First-principles data

Task: estimate the LAK + Boltzmann transport with a constant mean free path result for ScNiGe [Pnma] (r2SCAN structure, axes b < a < c) (remark: the same calculation in r2SCAN missed its lab check; so anisotropic that a polycrystal's value can lie far from the mean).
Answer: apparent Hall density at T = 295 K based on the magnitude of the average R$_{H}$ 2.19 ×10²² cm⁻³ and Hall mobility per nm of mean free path at 295 K 1.69 cm²/(V s)

Q: What does r2SCAN+rVV10 give for the exposed (110) plane of HfO$_{2}$ in the polar orthorhombic Pca21 structure (polar axis c, with water at a chemical potential of -1.0 eV from a free molecule's energy at 0 K, lowest termination found) (remark: not checked against measurements)?
A: The water coverage is 8.2 H2O per nm².

Task: estimate the PBEsol on r2SCAN geometries result for an extra Sb atom in hydrogenated amorphous silicon carbonitride (SiCN:H) with 39% H (charge 0, mean over cells' lowest sites) (remark: not checked against measurements; the glass is a bond-switching model; the glass settled further in some cells).
Answer: solution energy relative to bulk Sb 1.50 eV and solution energy relative to a free antimony atom -1.60 eV

Task: estimate the DFT-r2SCAN result for W at the Σ11 (113)[1-10] symmetric tilt grain boundary in bcc Mo (one solute atom per 0.99 nm²) (remark: only its sign was checked against measurements).
Answer: effect of solute on work of separation, per solute atom, Rice-Wang (positive = cohesion-enhancing, negative = embrittling), ground-state solute site on either fracture surface -0.02 eV and segregation-induced change in ideal work of fracture per unit area, solute at its most stable site on either fracture surface 0.00 J m⁻²

Task: estimate the PBEsol + Landauer transport result for the C54 TiSi2(001) / Si-terminated fluorite NiSi2(111) junction (stack reads bottom to top, 7-to-12 surface-cell matching with strain ≤ 2.5%, crystal-to-crystal rotation of close-packed rows 18°, lattice constants a < b < c) (remark: the same calculation in r2SCAN missed its lab check on sharp joins of pure metals; an idealized interface).
Answer: area-specific resistance 2.69 fΩ m², avg. electron reflectance as seen from the bottom TiSi$_{2}$ side 55.7 %, mean electron reflection probability for incidence from the upper NiSi$_{2}$ 66.1 % and areal Landauer conductance 0.2262 ×10¹⁵ S/m²

Q: What does PBEsol on HSE06 geometries give for the Ga$_\text{N}$ defect in wurtzite gallium mononitride [P6$_{3}$mc] (charge +2, spin 1, about C3v symmetry, nucleus: N with 4 Ga at 1.92 to 1.96 Å, 3.3 Å from the atom with the most spin, mean of 3 alike)?
A: The ¹⁴N isotropic hyperfine coupling constant is 3.33 MHz, the ¹⁴N anisotropic hyperfine constant b (A∥ = a + 2b) is 1.00 MHz, the ¹⁴N quadrupole coupling constant e²qQ/h is -0.45 MHz and the N↑ − N↓ in the atom's Voronoi cell is 0.037 electrons.

Task: estimate the r2SCAN+rVV10 result for a C atom (bonded to 3 H and Si; one of 3 alike) of intact adsorbed SiHMe3 on dehydrated a-SiO$_{2}$ surface carrying free OH groups (1.4 per nm²) alongside strained, exposed Si atoms (areal coverage of 0.69 per square nanometer) (remark: one small patch, and a learned potential made the glass; the surface is metastable, as it has a lower form; at best metastable, as a reacted form is lower).
Answer: d(C–H) 1.09 Å, d(C–Si) 1.85 Å and height relative to the topmost heavy atom of the surface before adsorption 1.0 Å

Task: estimate the DFT-r2SCAN result for an O atom (neighbours In at 2.05 Å (which has 4 O), In at 2.14 Å (4 O), In at 2.24 Å (6 O), In at 2.51 Å (6 O); 1.92 Å from the defect) at an O vacancy holding one H (charge -1; as H on metal; the missing O was bonded to 3 In; nearest metals In at 1.8 Å, In at 1.9 Å, In at 2.2 Å, In at 3.5 Å and In at 3.5 Å) in glassy In$_{2}$O$_{3}$ (remark: not checked against measurements; a learned potential made the glass; it may ionize in a larger cell; metals trap two of the electrons, and in HSE06 such forms are almost never as stable as charge +1; without the cell's charged background, about 0.2 eV higher per unit of positive charge; with the core hole its sign may differ).
Answer: initial-state ΔBE(O 1s) vs. the O mean in the defect-free film -0.03 eV and initial-state chemical shift of the O 1s XPS binding energy from the same atom's defect-free value 0.47 eV

Q: What does PBEsol on rescaled r2SCAN geometries give for a free-standing 0.59 nm diameter [0001] nanowire of MoP [P-6m2] (6 atoms per repeat, as Mo3P3) (remark: this method missed its lab check on elements' work functions)?
A: The work function Φ is 4.21 eV.

Q: What does DFT-r2SCAN give for an O atom (bonded to 3 In and 1 Zn; 2.95 Å from the defect) at interstitial H (charge -1; as a hydroxyl; nearest metals Zn at 2.4 Å, Zn at 2.4 Å, In at 2.7 Å, In at 2.7 Å and Ga at 2.7 Å) in amorphous InGaZnO_x (In/Ga/Zn molar ratio 5/1/3) (remark: such values missed their lab check; a learned potential made the glass; it may ionize in a larger cell; metals trap two of the electrons, and in HSE06 such forms are almost never as stable as charge +1; the sign means little, as η is near 1)?
A: The ¹⁷O NMR quadrupolar coupling parameter C_Q is -1.29 MHz and the EFG asymmetry parameter η is 0.98.

Task: estimate the B3LYP-D4/C-PCM result for the first activated complex formed as HF splits the silicon–oxygen bond of Si(OH)$_{2}$F-OSi(OH)$_{3}$ (a cluster mimicking SiO$_{2}$) in aqueous solution (3 further explicit waters, etchant at 1 mol/L, associative path; at this point: Si-F forms).
Answer: Si–O distance to the leaving group 1.625 Å, magnitude of the imaginary wavenumber 200 cm-1, Si···F distance for the bond being formed 2.253 Å and angle θ between the incipient bond and the bond to the leaving group (LG) 84 °

Q: What does DFT-r2SCAN give for N at the Σ13 (510)[001] symmetric tilt grain boundary in fcc Cu (one solute per 0.98 nm² of boundary area) (remark: not checked against measurements)?
A: The interstitial free-surface segregation energy relative to bulk Cu, solute left where the cleavage places it (negative when bound) is -1.54 eV.

Q: What does r2SCAN+rVV10 give for the etch reaction ZnCl2(s) + TMEDA(g) → ZnCl2(TMEDA)(g) (TMEDA = tetramethylethylenediamine) of bulk solid ZnCl$_{2}$ [Pna21]?
A: The overall reaction energy per removed atom is -0.37 eV.

Task: estimate the rev-vdW-DF2//r2SCAN+rVV10 result for the reaction GaCH3(g) → GaCH3* (adsorption of a growth species) on InN(0001)-(2×2):H with N adatoms (surface cell area 1.30 nm²) (remark: not checked against measurements; a bond of the slab itself opens).
Answer: adsorption energy E$_{ads}$ (negative if bound) -2.20 eV

Task: estimate the rev-vdW-DF2 result for CH$_{3}$N(CH$_{2}$)CH$_{3}$* → CH$_{3}$N(CH)CH$_{3}$* + H* on Al/Rh-terminated RhAl(110) (remark: not checked against measurements).
Answer: surface reaction energy ΔE, each adsorbate in its own cell 0.15 eV

Q: What does r2SCAN-D4//ωB97X-D3(BJ) give for the gas-phase ion-pair formation e⁻ + RuCpEt(CO) → RuEt(CO)⁺ (rearranged) + Cp⁻ + e⁻ (remark: not checked against measurements; a ground state's spin is unsure)?
A: The thermochemical threshold E$_{th}$(0 K) is 9.23 eV.

Task: estimate the DFT-r2SCAN result for magnesium hopping between interstitial positions in zircon-type hafnium(IV) silicate (path: the lowest for long-range travel along one line, charge +2) (remark: not checked against measurements).
Answer: ΔP$_{min}$, lowest principal value of the transition-state elastic dipole tensor less the orientational average of the ground-state one (P > 0 for expansion) -0.9 eV, intermediate principal value of the saddle-point elastic dipole tensor relative to the orientation-averaged ground state (positive = expansive) 2.5 eV and maximum eigenvalue of the elastic dipole difference P$_{saddle}$ − ⟨P$_{gs}$⟩, with ⟨ ⟩ the average over orientations (positive = expansive) 3.5 eV

Task: estimate the HSE06 on r2SCAN+rVV10 geometries result for rutile TiO$_{2}$ with 2 Al_Ti and 1 V_O per 12-f.u. cell (single quasirandom supercell with P1 symmetry at zero stress) (remark: not checked against measurements).
Answer: calculated electronic band gap 3.52 eV

Task: estimate the LAK on r2SCAN geometries result for a Zn atom (neighbours O at 1.94, 1.95 and 1.99 Å; nearest metal Zn at 2.85 Å; 1.87 Å from the defect) at an O vacancy (charge +1; the missing O was bonded to 1 In, 1 Ga and 2 Zn; nearest metals Zn at 1.9 Å, Zn at 1.9 Å, In at 2.2 Å, Ga at 2.9 Å and Ga at 3.6 Å) in amorphous In-Ga-Zn oxide (In:Ga:Zn = 1:1:2) (remark: not checked against measurements; a learned potential made the glass; it may ionize in a larger cell; the isotropic part lacks core polarization; this form is never the stable one in HSE06).
Answer: ⁶⁷Zn isotropic hyperfine parameter A$_{iso}$ 169 MHz, ⁶⁷Zn hyperfine coupling A$_{xx}$ (smallest-magnitude principal value) 160 MHz, intermediate-magnitude ⁶⁷Zn A-tensor principal component 161 MHz and largest-magnitude principal component of the zinc-67 hyperfine interaction 187 MHz

Q: What does dielectric-dependent range-separated hybrid r2SCAN give for oxygen adatom on free-standing single-layer 1T-HfS$_{2}$?
A: The most stable charge state for E$_{F}$ at midgap is 0.00 e, the q$_{max}$ (stable charge states) is 2 e and the most negative thermodynamically stable charge is -2 e.

Task: estimate the r2SCAN+rVV10 on rescaled r2SCAN geometries result for B trapped at a vacancy of Ti in Ti2AlC [P63/mmc] (B next to 3 C, including the vacancy's formation, B taken from α-rhombohedral B, removed Ti referred to the pure element) (remark: not checked against measurements).
Answer: energy of solution ΔE$_{sol}$ (ZPE not included) 4.05 eV

Q: What does r2SCAN+rVV10 give for Be-doped zincblende Al$_{0.67}$Sc$_{0.33}$N (6.25% cation substitution) with charge-compensating vacancies on 2.08% of the N sites (cell and ions relaxed to zero stress, single Al$_{29}$Sc$_{16}$Be$_{3}$N$_{47}$ SQS cell)?
A: The cell volume normalized per cation site is 22.90 Å3.

Task: estimate the r2SCAN + T-matrix and Boltzmann transport result for the Ga$_\text{Ge}$ defect in germanium-I (-1 charge state, 1 × 10²⁰ defects per cm³, excluding phonon scattering by free carriers) (remark: this method missed its lab check on dopants that give free carriers).
Answer: lattice thermal conductivity κ$_{L}$ at room temperature for a boundary mean free path of 20 nm 8.34 W/m-K, lattice thermal conductivity κ$_{L}$ at room temperature for a boundary mean free path of 100 nm 18.7 W/m-K and lattice thermal conductivity κ$_{L}$ at room temperature for a boundary mean free path of 1000 nm 34.9 W/m-K

Task: estimate the rev-vdW-DF2//r2SCAN+rVV10 result for the reaction SiHCl3(g) → SiCl3* + H* (dissociative adsorption) at neighbouring atoms of two dimers in one row (bare Si and bare Si) on clean Si(001)-(2×1) (surface cell area 2.36 nm²) (remark: not checked against measurements).
Answer: adsorption energy before reaction, E(adsorbed) − E(separated) -0.39 eV

Task: estimate the ωB97M-V without VV10//ωB97X-D3(BJ) result for gaseous Ba(OH)2 (name: dihydroxobarium).
Answer: dipole moment 4.23 D

Q: What does DFT-HSE06 give for interstitial Ag in rutile SnO2 [P42/mnm] (remark: a lower state may be missing; this method missed its lab check on levels)?
A: The zero-phonon energy for electron capture at a centre of charge +2 is 1.61 eV, the d$_{FC}$ (electron capture, initial charge state +2) is 1.12 eV, the mean phonon energy E$_{ph}$ for capture of an electron by the +2 charge state is 58 meV and the classical electron capture barrier ΔE$_{b}$ (initial charge +2) is 0.05 eV.

Task: estimate the PBEsol ΔSCF on r2SCAN+rVV10 geometries result for an F atom (bonded to Ti of the surface) of the adsorbed product of the step MoF6 → MoF5* + F* on bare TiN (100) substrate (areal coverage of 0.86 per square nanometer) (remark: not checked against measurements; the program warned about the relaxation's electronic state; may be in another magnetic state; the product may have lower forms).
Answer: F 1s CLS vs. Mo-bonded F in gas-phase MoF$_{6}$ (WF of the adsorbate-free surface added) -6.59 eV

Q: What does vdW-DF2 give for PCl3 adsorbed on bare Rh(111) (coverage 1.01 per nm², intact) (remark: the same calculation in r2SCAN+rVV10 missed its lab check; at best metastable, as a reacted form is lower in r2SCAN+rVV10)?
A: The energy of adsorption, negative when adsorption is favorable is -1.29 eV.

Task: estimate the ωB97X-D3(BJ) result for the reactant complex of the gas-phase protolysis CuCl + (CH3)3CNH2 → Cu((CH3)3CNH) + HCl (singlet).
Answer: H–Cl distance (bond formed in the reaction) 4.50 Å and MBO of the H–Cl bond that forms in the reaction 0.00

Q: What does r2SCAN+rVV10 give for a reorganized amorphous Si$_{3}$N$_{4}$ surface with NH$_{2}$ and NH terminations after displacement of 3.4 NH$_{2}$ nm⁻² by Cl (surface unit cell of 1.16 nm²) (remark: a rebuilt layer, which a real surface needn't reach; from a provisional projection; one patch of a glass that a learned potential made)?
A: The average Cl–Si ICOHP of added Cl bonded to 1 Si is -7.49 eV and the mean Cl-Si bond order (ICOBI) for added Cl bonded to 1 Si is 0.84.

Q: What does harmonic transition-state theory on optB88-vdW//rev-vdW-DF2 give for the reaction CCHCHCHCCC* → CCHCHCHC* + C2* on Al/Co-terminated CoAl(110) (remark: the same calculation in rev-vdW-DF2 missed its lab check on barriers; the program warned about an electronic state)?
A: The lg(k$_{rev}$/s⁻¹) at 300 °C, site-normalised, unit coverages is 2.8.

Q: What does DFT-r2SCAN give for interstitial Cu in amorphous Ru$_{50}$Ta$_{50}$ (largest interstitial voids as initial sites, relaxed, arithmetic mean over sites) (remark: a learned potential made the glass)?
A: The atoms-in-molecules (AIM) charge on Cu at the saddle of the easiest diffusion jump is -0.45 e, the volume of the Bader basin of Cu at the easiest hop's saddle is 13.5 Å3, the Cu magnetic moment at the saddle point of the easiest hop is 0.0 Bohr magnetons and the nearest-neighbour distance of Cu at the saddle point of the lowest-barrier hop is 2.41 Å.